DFT results

We ran r2SCAN+rVV10 on HNEt2 adsorbed on bare NiSi(010), in the setting Pnma, whose b is the shortest axis (associative (non-dissociative) adsorption at 0.89 nm⁻²) (remark: the thin slab distorts; the surface is metastable, as it has a lower form) and found that its deformation energy of the surface is 0.04 eV, its deformation energy of the adsorbate is 0.18 eV, its interaction energy of the deformed adsorbate and surface is -2.06 eV and its nonlocal dispersion term of the adsorption energy is -0.47 eV.
When an N atom (bonded to 1 Hf at 2.08 Å and 4 Ta at 2.13 to 2.27 Å; 0.7 Å outside the electrode's outer plane) in a stack of TaN(001)–amorphous HfO$_2$–TaN(001) junction is calculated with PBEsol ΔSCF on r2SCAN geometries (remark: atoms' shifts narrowly missed their lab check; one small model of the interface), the core-level N 1s binding energy (from the Fermi level, calibrated to one measured line) is 397.51 eV, the core-level N 1s binding-energy shift (relative to the mean line inside the electrode) is -0.65 eV, the initial-state part of the N 1s shift (relative to the mean line inside the electrode) is -0.86 eV and the final-state (screening) part of the N 1s shift (relative to the mean line inside the electrode) is 0.21 eV.
We ran DFT-HSE06 on C on Si's site in alpha-quartz SiO2 [P3221] (charge +1, spin 1/2, about C1 symmetry, nucleus: O with 1 Si at 1.66 Å, with the most spin) and found that its net p spin on the atom (in its PAW sphere) is 0.720 electrons.
We ran B2GP-PLYP-D3(BJ)//ωB97X-D3(BJ) on the gas-phase dissociative ionization e⁻ + SiCl2(py) → SiCl2 + pyridine⁺ + 2 e⁻ (py: pyridine) (remark: not checked against measurements) and found that its thermochemical threshold energy at 0 K is 10.21 eV.
We ran r2SCAN+rVV10 on a Cu monomer on Ir(110) (remark: this method missed its lab check on metal adatoms; the program warned about an electronic state; the slab's magnetism may be an artefact) and found that its adsorption energy from the free atom (negative if bound) is -4.433 eV.
We ran DFT-r2SCAN on an O vacancy with added H and F near the a-HfO$_2$/a-In$_2$O$_3$ interface (in the amorphous In$_2$O$_3$, 0.6 Å away from interface 1) (remark: one site in one model; not checked against measurements) and found that its binding energy (positive if bound) relative to a free H atom and a free F atom (charge 0 before and after) is 7.08 eV.
We ran HSE06-D3(BJ)//r2SCAN+rVV10 on the reaction Zn* + 2 F* + Hacnac(g) → Zn vacancy + ZnF(acnac)(g) + HF(g) (acnac = 4-iminopent-2-en-2-olate) at a top Zn atom (originally bonded to 4 F and 1 O) on fluorinated (10$\bar{1}$0) facet of wurtzite-phase ZnO carrying 11.9 F per square nanometre (A = 1.34 nm² per surface cell) (remark: r2SCAN+rVV10 missed its lab check on which materials etch; the surface is metastable, as it has a lower form) and found that its overall reaction energy per atom removed is 1.98 eV.
We ran harmonic transition-state theory on optB88-vdW//rev-vdW-DF2 on MoO$_2$* dissociation to MoO* + O* on O/Mo(110) with an initial coverage of 10.7 O atoms/nm² (lateral cell area: 1.12 nm²) (remark: the same calculation in rev-vdW-DF2 missed its lab check on clean surfaces' barriers; the layer rearranges into a higher form than its reference, and a lower one may exist; an adsorbed state may be short-lived; the layer has a lower arrangement that the search missed; the barrier may be too high, as the path starts above the reactants' lowest state; the saddle has no imaginary mode on a rigid slab; the barrier may be too low, as DFT didn't follow the whole path) and found that its log10 of the backward rate constant in s⁻¹ (300 °C, per site at unit coverages) is 0.0.
We ran r2SCAN ΔSCF on r2SCAN+rVV10 geometries on a W atom (in Cl4W; bonded to 4 Cl, and to Ni and Al of the surface) of reacted WCl6 (split into Cl4W (on Al and Ni) and 2 × Cl (on Al and Ni)) on clean NiAl(110) (θ = 1.08 nm⁻²) (remark: not checked against measurements; other products may be lower; less sure for a transition metal in a compound) and found that its core-level W 4f7/2 binding-energy shift (relative to W bonded to 6 Cl in gaseous WCl6, after adding the adsorbate-free surface's work function) is -6.47 eV, its initial-state part of the W 4f7/2 shift (relative to W bonded to 6 Cl in gaseous WCl6, after adding the adsorbate-free surface's work function) is -3.09 eV and its final-state (screening) part of the W 4f7/2 shift (relative to W bonded to 6 Cl in gaseous WCl6, after adding the adsorbate-free surface's work function) is -3.38 eV.
We ran r2SCAN+rVV10 on the reaction O-H* + O-Hf(NEtMe)3* → (O)2Hf(NEtMe)2* + HNEtMe (later ligand exchange; following O-H* + Hf(NEtMe)4 → O-Hf(NEtMe)3* + HNEtMe; the grafted Hf is bonded to two O and one OH of the surface) on hydroxylated m-HfO$_2$(001) with 7.6 bridging OH groups per nm² (lateral cell area of 1.06 nm²) and found that its zero-point correction to the activation barrier is -0.10 eV and its zero-point correction to the reaction energy (to the separated products) is 0.02 eV.
We ran PBE0-D3(BJ) on gaseous InH3(OMe2) and found that its In-H distance (centre to ligand) is 1.732 Å, its In-O distance (centre to ligand) is 2.385 Å, its intrinsic atomic orbital charge on the central In is 0.46 e and its Bader charge on the central In is 1.16 e.
We ran PBEsol ΔSCF on HSE06 geometries on an O atom (bonded to 3 Al at 1.81 to 1.98 Å; 4.8 Å from the defect's centre; 1.0 Å into the amorphous Al2O3 from the interface) at an O vacancy (charge 0; 2.0 Å into the amorphous Al2O3 from the interface) in a stack of amorphous Al2O3 on amorphous InGaZnO4 (remark: atoms' shifts narrowly missed their lab check; one small model of the interface; includes a wider rearrangement of the stack) and found that its core-level O 1s binding-energy shift (relative to the same atom without the defect) is 1.09 eV, its initial-state part of the O 1s shift (relative to the same atom without the defect) is 1.01 eV and its final-state (screening) part of the O 1s shift (relative to the same atom without the defect) is 0.08 eV.
We ran ωB97X-D3(BJ) on the reactant complex of the gas-phase reaction Ru(C2H5)Cp(CO) + Si(OH)(NH2)3 → RuH(OSi(NH2)3)(C2H5)Cp(CO) (singlet; second reactant: a molecular model of a silanol on nitride; surface modeled: silicon nitride) and found that its entropy at 298 K and 1 bar relative to the separated reactants is -192.5 J/(mol K), its Ru-N distance (additional bond between the two reactants) is 2.19 Å, its Ru-N Mayer bond order (additional bond between the two reactants) is 0.44 and its total Hirshfeld charge on the first reactant's atoms is -0.17 e.
We ran r2SCAN+rVV10 on EtOH adsorbed on bare β-Mo2N(001) (associative (non-dissociative) adsorption at 0.69 nm⁻²) (remark: the surface is metastable, as it has a lower form) and found that its shortest bond from adsorbate O to surface Mo is 2.27 Å and its largest change in C-O bond length on adsorption is 0.028 Å.
When the reaction Ge2H6(g) → GeH3* + GeH3* (dissociative adsorption) at two bonded surface atoms (bare Si and bare Si) on otherwise H-passivated Si(110) surface (lateral cell area of 1.25 nm²) is calculated with transition-state theory on HSE06-D3(BJ)//r2SCAN+rVV10 with a ωB97M-V cluster correction (remark: r2SCAN+rVV10 missed its lab check on barriers), the log10 of the rate of crossing the barrier in s⁻¹ (from the gas at 1 Torr, per free site, 400 °C) is 1.2, the log10 of the rate of crossing the barrier in s⁻¹ (from the gas at 1 Torr, per free site, 600 °C) is 1.4, the log10 of the rate of crossing the barrier in s⁻¹ (from the gas at 1 Torr, per free site, 800 °C) is 1.5, the log10 of the rate of crossing the barrier in s⁻¹ (from the gas at 1 Torr, per free site, 1000 °C) is 1.6, the log10 of the rate constant of crossing the barrier in s⁻¹ (from the adsorbed state, 400 °C) is 8.4 and the log10 of the rate constant of crossing the barrier in s⁻¹ (from the adsorbed state, 600 °C) is 9.4.
When the elementary step TiCl$_4$* + AlI$_2$* → AlClI$_2$* + TiCl$_3$* on Al-terminated Al$_3$Ti(110) is calculated with r2SCAN+rVV10//rev-vdW-DF2 (remark: this method puts whole depositions too far uphill; may include the slab's own magnetism), the reaction energy (each species adsorbed separately) is 0.20 eV.
When interstitial C at the coincidence interface of tetragonal MoSi2(110) with β-Si3N4(0001) (one solute atom per 0.53 nm², matched at 3:1 surface cells, rotated by 29.9°, Si3N4 strained by 3.1% and 2.8%) is calculated with RPBE (remark: the same calculation in r2SCAN missed its lab check; an idealized interface, with no sites tried inside the Si3N4; the fracture surfaces are metastable; includes a transfer of charge that parted faces wouldn't have), the Rice-Wang change in the work of separation per solute atom (negative if embrittling) (solute on the Si3N4 fracture surface) is 1.08 eV.
We ran RPBE//PBE0-D3(BJ) on the gas-phase reaction CH3NHCH2CH2N(CH3)CH3 → CH3NHCHCH2 + HN(CH3)2 (remark: the same calculation in ωB97M-V missed its lab check on main-group barriers) and found that its activation enthalpy at 298 K (one step) is 241.8 kJ/mol.
When planar-constrained hexagonal h-GaN with 8.33% of the cations replaced by B (lattice-matched in plane to wurtzite (0001), biaxially strained by -1%, one SQS supercell (Ga$_{44}$B$_4$N$_{48}$)) is calculated with DFT (LDA) (remark: not checked against measurements), the energy relative to the wurtzite film is 536.0 meV per formula unit.
When the aqueous equilibrium [Zn(H2O)6]²⁺ + I⁻ ⇌ [ZnI(H2O)5]⁺ + H2O is calculated with PBE0-D3(BJ)/SMD//B3LYP-D4 with 12 explicit outer waters (remark: the same calculation in ωB97M-V/SMD missed its lab check; the method's mean absolute error on like measurements is 2.2 log units), the log10 of the binding constant at 25 °C is 0.2.
When F on O's site in hexagonal La2O3 [P-3m1] (charge 0, spin 1/2, on the O site with 6 La at a mean 2.73 Å, about C3v symmetry, nucleus: La with 7 O at 2.33 to 2.75 Å, 3.86 Å from the atom with the most spin, mean of 3 alike) is calculated with PBEsol on HSE06 geometries (remark: hardly checked against measurements for such a metal; this charge is never the stable one; the defect's images may have set the spin's place; the orbital term is left out, and may be large; the isotropic part lacks core polarization), the isotropic ¹³⁹La hyperfine coupling a is 14.3 MHz and the axial ¹³⁹La hyperfine coupling b (A∥ = a + 2b) is 0.37 MHz.
When the protolytic elimination of HCl from TiCl$_4$ + CH$_3$OH to form Ti(CH$_3$O)Cl$_3$ in the gas phase is calculated with ωB97X-D3(BJ), the Ti-Cl distance (reacting bond in the first reactant) is 2.16 Å, the Ti-Cl Mayer bond order (reacting bond in the first reactant) is 1.20, the Hirshfeld charge on the Ti in the first reactant is 0.42 e, the H-O distance (reacting bond in the second reactant) is 0.96 Å and the H-O Mayer bond order (reacting bond in the second reactant) is 0.98.
When a Zn atom (neighbours O at 1.90, 1.93 and 2.11 Å; H at 1.55 Å; nearest metal Zn at 2.55 Å; 1.55 Å from the defect) at an O vacancy holding one H (charge -1; as H on metal; the missing O was bonded to 1 In and 3 Zn; nearest metals Zn at 1.5 Å, Zn at 2.0 Å, Zn at 2.1 Å, In at 2.1 Å and In at 3.5 Å) in a-In-Zn-O (cation ratio In:Zn = 1:3) is calculated with HSE06 ΔSCF on r2SCAN geometries (remark: not checked against measurements; a learned potential made the glass; it may ionize in a larger cell; metals trap two of the electrons, and in HSE06 such forms are almost never as stable as charge +1; without the cell's charged background, about 0.2 eV higher per unit of positive charge), the core-level Zn 2p binding-energy shift (relative to its element's mean in the defect-free film) is 0.25 eV.
When gaseous InH(NH2)2 (name: diamidohydridoindium) is calculated with PBE0-D3(BJ)//ωB97X-D3(BJ) (remark: not checked against measurements), the vertical ionization energy is 8.57 eV, the adiabatic ionization energy is 8.29 eV, the adiabatic electron affinity is 0.35 eV and the anion vertical detachment energy is 1.12 eV.
When the fluorine-on-oxygen substitutional defect in Ga$_2$O$_3$ (amorphous) (charge -1, as a fluoride ion, with two electrons trapped near it, with F bonded to Ga at 1.95 Å, Ga at 2.15 Å) is calculated with DFT-r2SCAN (remark: a learned potential made the glass), the highest harmonic wavenumber of the defect's atoms, with the host held is 383 cm-1 and the Bader charge of that F is -0.82 e.
We ran r2SCAN+rVV10 on rev-vdW-DF2 geometries on an ordered monolayer of the alkyne C14H26 (R-C≡CH → RCC* + ½ H2, R = dodecyl) on bare (110)-oriented tungsten surface (molecular coverage 4.04 nm⁻², 2 per periodic cell) (remark: this kind of calculation missed its lab check; such changes were mostly too negative) and found that its change in work function on coating is -1.24 eV.
When the gas-phase ion-pair formation e⁻ + HfOCl2 → HfCl2⁺ + O⁻ + e⁻ is calculated with PBE0-D3(BJ)//ωB97X-D3(BJ) (remark: not checked against measurements), the thermochemical threshold energy at 0 K is 13.20 eV.
When a W-for-Ga substitution (WGa) in GaN (M$_{tot}$ = 0 μ_B at q = +3, M$_{tot}$ = 1 μ_B at q = +2) is calculated with DFT-r2SCAN (remark: such values missed their lab check), the relaxation energy (charge +3, from the geometry of charge +2) is 0.60 eV, the Huang Rhys factor (charge +3, from the geometry of charge +2) is 11, the effective phonon energy (charge +3, along the +3/+2 configuration coordinate) is 46 meV, the relaxation energy (charge +2, from the geometry of charge +3) is 0.58 eV, the Huang Rhys factor (charge +2, from the geometry of charge +3) is 11 and the effective phonon energy (charge +2, along the +3/+2 configuration coordinate) is 45 meV.
We ran ωB97M-V/SMD//B3LYP-D4 with no outer waters on the aqueous conversion of [WF6]⁻ (octahedral, doublet) to [WF6(H2O)]⁻ (pentagonal bipyramidal, doublet) (balanced with H2O(l)) (remark: not checked against measurements) and found that its standard Gibbs energy change at 25 °C is 30.7 kJ/mol.
When the gas-phase dissociation InMe(SiH3)⁻ → In(SiH3) + CH3⁻ is calculated with ωB97M-V//ωB97X-D3(BJ) (remark: not checked against measurements), the dissociation energy at 0 K is 2.86 eV.
We ran r2SCAN-D4//ωB97X-D3(BJ) on gaseous BrF (name: bromine monofluoride) (remark: not checked against measurements) and found that its vertical ionization energy is 11.59 eV, its adiabatic ionization energy is 11.54 eV, its vertical electron affinity is 1.08 eV, its adiabatic electron affinity is 2.60 eV and its anion vertical detachment energy is 3.93 eV.
When Br on O's site in anatase TiO2 [I41/amd] (in the growth that favours it most, with chemical potentials relative to the elements of -1.27 eV for Br and -3.99 eV for O) is calculated with r2SCAN with HSE06 band edges (remark: not checked against measurements), the formation energy with Fermi level at valence band top (charge +5) is -5.88 eV, the formation energy with Fermi level at valence band top (charge +4) is -4.56 eV, the formation energy with Fermi level at valence band top (charge +3) is -3.66 eV, the formation energy with Fermi level at valence band top (charge +2) is -1.83 eV, the formation energy with Fermi level at valence band top (charge +1) is -0.74 eV and the formation energy with Fermi level in mid gap is 1.08 eV.